Calculated properties

Within DFT-r2SCAN, BaSr2TeSeS in P1 (superlattice with 2/2 periodicity) (remark: doubtful) is found to have a mean electron mass of 0.41 m_e.
Within DFT (LDA), CuBSeS in I212121 (superlattice with 1/1 periodicity) (remark: doubtful) is found to have a mean electron mass of 0.39 m_e.
LaScAl2O6 in P4/mmm (superlattice with 2/2 periodicity) was studied in DFT-PBEsol, where its mean electron mass equals 0.86 m_e.
ordered GeHf0.5Zr0.5O3 in Pc (superlattice with 2/2 periodicity) was studied in DFT-r2SCAN (remark: doubtful), where its mean electron mass equals 0.80 m_e.
LiLuPdGe in F-43m was studied in DFT-r2SCAN, where its mean electron mass equals 0.32 m_e.
ordered Si0.5Ge0.5SSe in C2/m (superlattice with 1/1 periodicity) was studied in rev-vdW-DF2, where its mean electron mass equals 0.73 m_e.
Within r²SCAN+D3(BJ), ordered ZnSe0.5S0.5 in P-4m2 (superlattice with 2/2 periodicity) is found to have a mean electron mass of 0.16 m_e.
Lu2H2ClI3 in P3m1 was studied in HSE06+D3, where its mean electron mass equals 0.72 m_e.